Computed values

Calculations on NbW<sub>3</sub>Ni<sub>4</sub>Ge<sub>4</sub> (#6) with DFT-r2SCAN yield an average distance between Ni and its 4 nearest neighbours of 2.326 angstrom.
With DFT-PBEsol, we obtain for Cu<sub>4</sub>MnNiGe<sub>2</sub>S<sub>8</sub> (#38) an average distance between Ni and its 4 nearest neighbours of 2.194 angstrom.
Calculations on Fe<sub>3</sub>Co<sub>2</sub>NiGe<sub>3</sub> (#38) with DFT-r2SCAN yield an average distance between Ni and its 4 nearest neighbours of 2.328 angstrom.